Calculated properties

* Mg4RhCu3 (space group P4/mmm), neutral Mg-on-Cu antisite (site 3 of 3), 32-atom cell, from the pure elements: hybrid DFT (HSE06) (remark: doubtful: it includes the strain energy of another functional's geometry) formation energy 0.80 eV
* CaMg5P4 (space group P-3m1, trigonal), neutral P vacancy (next to 7 Mg), pure-element reservoirs, 40-atom supercell: DFT (PBEsol) formation energy 3.10 eV
* IrInO4 (space group P2/c, monoclinic), neutral In-on-Ir antisite defect, pure-element reservoirs, 24-atom supercell: MACE-MPA-0 (machine-learned potential) formation energy -1.49 eV
* In5Ga3As3Sb5 (space group Cm, monoclinic), neutral In vacancy (site 4 of 5), pure-element reservoirs, 32-atom supercell: DFT (r2SCAN) (remark: doubtful) formation energy 2.43 eV